At the r2SCAN level, an O vacancy with added OH near the interface of SiO2 on Si(001) (model 2) (0.8 Å into the Si from interface 1) (remark: one site in one model; a lower structure may be missing; not checked against measurements) shows an E_pass with H2 and O2 molecules, EF at midgap of Si, negative means exothermic of -3.18 eV and a reaction energy for passivation by H2O with release of 1/2 H2 (EF at Si mid-gap, negative = exothermic) of -0.70 eV.